Calculated properties

We ran r2SCAN+rVV10 on monoclinic Ca2YHfSb4 in P2/m and found that its ε_2 at 3 eV excluding the intraband (Drude) term is 6.2 and its ε_2 at 5 eV excluding the intraband (Drude) term is 9.7. We ran r2SCAN on tetragonal LaZn2Sn2 in I4/mmm and found that its ε_2 at 3 eV excluding the intraband (Drude) term is 17 and its ε_2 at 5 eV excluding the intraband (Drude) term is 6.2. When orthorhombic Cu2AgAl in Pmmn is calculated with r2SCAN, the ε_2 at 0.5 eV excluding the intraband (Drude) term is 59, the ε_2 at 0.75 eV excluding the intraband (Drude) term is 27, the ε_2 at 1 eV excluding the intraband (Drude) term is 21, the ε_2 at 1.25 eV excluding the intraband (Drude) term is 14, the ε_2 at 1.5 eV excluding the intraband (Drude) term is 10 and the ε_2 at 2 eV excluding the intraband (Drude) term is 4.3. We ran r2SCAN+rVV10 on B1 cerium monophosphide and found that its ε_2 at 3 eV excluding the intraband (Drude) term is 10 and its ε_2 at 5 eV excluding the intraband (Drude) term is 7.2. We ran r2SCAN on orthorhombic MgCu8Zn2 in Immm and found that its ε_2 at 3 eV excluding the intraband (Drude) term is 5.9 and its ε_2 at 5 eV excluding the intraband (Drude) term is 5.7. When monoclinic Pd4Cu2Au5 in C2/m is calculated with r2SCAN, the ε_2 at 0.5 eV excluding the intraband (Drude) term is 39, the ε_2 at 0.75 eV excluding the intraband (Drude) term is 29, the ε_2 at 1 eV excluding the intraband (Drude) term is 29, the ε_2 at 1.25 eV excluding the intraband (Drude) term is 26, the ε_2 at 1.5 eV excluding the intraband (Drude) term is 22 and the ε_2 at 2 eV excluding the intraband (Drude) term is 16. When Y5MgPd6 in Immm is calculated with r2SCAN, the ε_2 at 3 eV excluding the intraband (Drude) term is 5.8 and the ε_2 at 5 eV excluding the intraband (Drude) term is 8.0. We ran r2SCAN+rVV10 on orthorhombic Sr3Pt4Sb4 in Immm and found that its ε_2 at 3 eV excluding the intraband (Drude) term is 8.3 and its ε_2 at 5 eV excluding the intraband (Drude) term is 7.3. When TiRh2Zn in P4/mmm is calculated with r2SCAN, the ε_2 at 0.5 eV excluding the intraband (Drude) term is 41, the ε_2 at 0.75 eV excluding the intraband (Drude) term is 34, the ε_2 at 1 eV excluding the intraband (Drude) term is 31, the ε_2 at 1.25 eV excluding the intraband (Drude) term is 31, the ε_2 at 1.5 eV excluding the intraband (Drude) term is 27 and the ε_2 at 2 eV excluding the intraband (Drude) term is 24. When tetragonal Sc3SiN in P4/mbm is calculated with r2SCAN, the ε_2 at 3 eV excluding the intraband (Drude) term is 12 and the ε_2 at 5 eV excluding the intraband (Drude) term is 8.2. When hexagonal LaHf5 in P-62m is calculated with r2SCAN, the ε_2 at 3 eV excluding the intraband (Drude) term is 17 and the ε_2 at 5 eV excluding the intraband (Drude) term is 6.1. We ran r2SCAN on monoclinic Ir2B3 in C2/m and found that its ε_2 at 3 eV excluding the intraband (Drude) term is 14 and its ε_2 at 5 eV excluding the intraband (Drude) term is 11.